First-principles data

[HISS] Ag6 Pt7 [R-3m], (10-11) slab, 9.0 Å film (remark: doubtful: it includes the strain energy of another functional's geometry): γ_surf = 1.26 J/m²
[r²SCAN] Ca1 La1 Pt4 [F-43m], Ni-for-Pt substitution (NiPt), 1 in 16: D(E) averaged from about 0.4 eV below to about 0.4 eV above EF = 0.577 states/eV per atom
[GGA-PBEsol] Ga4 Pt13 Y6 [Im-3m], Ag-for-Pt substitution (AgPt) (6-fold site), 1 in 26: D(E) averaged from about 0.4 eV below to about 0.4 eV above EF = 0.422 states/eV per atom
[r²SCAN] Ag2 Cl6 Na1 Sc1 [R3], Hg-for-Ag substitution (HgAg) (site 2 of 2), 1 in 8: calculated widest band gap in the vicinity of the Fermi level = 1.454 eV, calculated HOMO-LUMO gap = 0.594 eV
[r²SCAN] A15 Nb3Au, Ga-for-Au substitution (GaAu), 1 in 8: energy of substitution = -0.77 eV
[GGA-PBEsol] C3 Ge4 Si1 [I-42m] (remark: doubtful: the gap is so narrow that the bands may be inverted): CBM effective mass = 0.15 mₑ
[MACE-MPA-0 (machine-learned potential)] MoNiB2 [Pnma], (001) surface, 13.4 Å film: γ_surf = 2.60 J/m²
[r²SCAN] Co3 Mo1 Si5 [I-4m2], Ir-for-Co substitution (IrCo) (next to 8 Si), 1 in 12: D(E) averaged from about 0.4 eV below to about 0.4 eV above EF = 0.264 states/eV per atom
[r²SCAN+SOC] Cl6 Rb2 Tc1 [Fm-3m], neutral Tc vacancy defect (VTc), 36-atom cell: D(E) averaged from about 0.4 eV below to about 0.4 eV above EF = 0.792 states/eV per atom
[GGA-PBEsol] La3 Zn2 [I4/mmm]: ΔHf = -0.22 eV per atom
[DFT-LDA] C2 O1 Zr3 [C2/m], F-for-O substitution (FO), 1 in 6: D(E) averaged from about 0.4 eV below to about 0.4 eV above EF = 0.275 states/eV per atom
[rVV10] Pt5SSe4Te5 [P3m1]: D(E) averaged from about 0.4 eV below to about 0.4 eV above EF = 0.408 states/eV per atom
[B1WC] Cu2HfSe3 [P21/m]: E_onset (α = 10 μm⁻¹) = 2.407 eV, R at 589 nm = 31.65 %, 589 nm refractive index = 3.541, extinction coefficient at 589 nm = 0.320, 193 nm refractive index = 2.133, extinction coefficient at 193 nm = 1.449
[r²SCAN] As1 Pd1 Ru1 [F-43m], (110) slab, 10.1 Å film: average nearest-neighbor distance ⟨dNN⟩ = 2.449 Å, slab thickness between the outermost nuclei = 8.181 Å, minimum interatomic distance = 2.394 Å
[HSE] Ga5AlP4Sb2 [Pmm2], Ge substituting for P (next to 4 Ga), 1 in 8 (remark: doubtful): net spin magnetization integrated over the cell = 0.500 Bohr magnetons, maximum atom-resolved spin moment = 0.056 Bohr magnetons
[HSE] Mg2Sc3Hf [P4/mmm], neutral Hf vacancy, 24-atom cell: D(E) averaged from about 0.4 eV below to about 0.4 eV above EF = 0.692 states/eV per atom